First-principles data

P on N's site in free-standing monolayer h-BN / dielectric-dependent range-separated hybrid r2SCAN (remark: the electrons may not be bound; such values missed their lab check) / transition level above valence band (0/-1): 7.28 eV / transition level relative to the vacuum level (0/-1): -0.56 eV
baddeleyite-type hafnia, vanadium on the hafnium site, net spin moment: 1 μB for charge +2, 0 μB for charge +1 / HISS (remark: the same atoms are lower as another defect; the host itself traps this carrier about as well; this method missed its lab check) / transition level above valence band (+2/+1): 0.79 eV / transition level below conduction band (+2/+1): 5.79 eV
cubic yttria (space group Ia-3, #206), fluorine–hydrogen defect pair (F_{O}–Hᵢ), most stable configuration of each charge state / HSE06 (remark: not checked against measurements) / transition level above valence band (0/-1): 5.37 eV / pressure coefficient of the transition level's height above the valence band (0/-1): 14 meV/GPa / pressure coefficient of the transition level's depth below the conduction band (0/-1): 15 meV/GPa
H_Se in free-standing monolayer 1T-ZrSe₂ / dielectric-dependent range-separated hybrid r2SCAN (remark: a shallow level, mostly set by the cell's size; depends on the cell's size; such values missed their lab check) / transition level above valence band (+1/0): 1.31 eV / transition level below conduction band (+1/0): 0.51 eV / transition level relative to the vacuum level (+1/0): -5.19 eV